DFT results

When acac ligand detachment from Ru(acac)3* to give Ru(acac)2* + acac* on Ru(10-15) with Al preadsorbed at 5.9 × 10¹⁴ atoms/cm² (1.69 nm² cell, acac: acetylacetonate) is calculated with RPBE//rev-vdW-DF2 (remark: a lower path, on which other bonds change too, may exist; the clean surface was searched harder than the layer; it binds differently on the clean surface), the change in transition-state energy from the clean surface, with both energies relative to the gas is 2.52 eV.
When the surface reaction H2O_ads → OH_ads + H_ads on Rh(111) with 3.0 × 10¹⁴ cm⁻² of preadsorbed CH2CHCH2 (surface cell area 1.01 nm²) is calculated with RPBE//rev-vdW-DF2 (remark: it binds differently on the clean surface), the change in transition-state energy from the clean surface, with both energies relative to the gas is 0.22 eV.